First-principles data

crystal; space group; system; method; result; experiment
AlWSe₄; Cmmm, #65; -; vdW-DF-cx; enthalpy of formation -0.29 eV atom⁻¹; -
CdLiP; R3̄m, #166; -; evGW@r2SCAN; calculated bandgap 1.74 eV; CdLiP (half-Heusler, F-43m): band gap 1.3 eV
SnCs₂Cl₂I₂; I4/mmm, #139; -; DFT (LDA); "hole conductivity effective mass (directional harmonic mean) 0.185 m_0; VRH shear modulus G 6.49 GPa; Young's modulus (Voigt–Reuss–Hill average) 17.57 GPa; elastic modulus C11 48.24 GPa; elastic modulus C12 10.81 GPa"; -
ZrTi; P-3m1; 2 + 2 superlattice; rev-vdW-DF2; calculated bandgap 0.00 eV; -